DFT results

Crystal & Case & Method & Remark & Result \\
\hline
RuAl(110) with 4.0 chlorine atoms per square nanometre on the terrace & etch step *RuCl2 + *Cl → RuCl3(g) (the Ru is an adatom, and takes Cl from the terrace), 1.00 nm² cell & RPBE//r2SCAN+rVV10 & not checked against measurements; its electronic state is in doubt; r2SCAN+rVV10's magnetism here may be an artefact & kinetic barrier 0.84 eV; Ea,rev (from an intermediate) 0.19 eV \\
SiO2 (amorphous, ordinary density, from bond switching) & reaction Si-O + HCl → Si-Cl + H-O of one molecule with one Si-O bond, at the bond with the lowest transition state found & PBE0-D3(BJ) on r2SCAN+rVV10 geometries & barely checked against measurements; the glass is a bond-switching model; probably about 0.2 eV too low, to judge by coupled cluster on molecules; the attacked bond doesn't fully break & activation energy Ea from the lowest-energy pre-reaction state at the bond 0.62 eV \\
clean GaN(10-10) & reaction N2H4 → NHNH2* + H* (dissociative adsorption), 0.99 nm² cell & HSE06-D3(BJ)//r2SCAN+rVV10 & r2SCAN+rVV10 missed its lab check on barriers & Ea from the adsorbed state 0.16 eV; transition state energy with respect to the isolated reactants -1.91 eV; reverse barrier height Eb,rev 0.66 eV \\
Si(100)-(2×1), with one F on each dimer atom & etch step Br(g) → Br (on its neighbour Si), with the surface's Si-Si parted (the first reaction of Br• near the Si-Si dimer bond of (*Si)2(*SiF)SiF), 1.18 nm² cell & RPBE//r2SCAN+rVV10 & r2SCAN+rVV10 missed its lab check on barriers; a barrierless path may exist; a lower path may exist; another bond may react more easily; its electronic state is in doubt; other bonds change too; semilocal DFT tends to lower or remove radicals' barriers; the etchant has already bound at the start; the path was followed in a higher electronic state; the saddle may be that of another motion & reaction barrier with respect to the path's starting point 0.15 eV \\